DFT results

optB88-vdW gives ScInN2 in P3m1 an E_f of -0.95 eV per atom.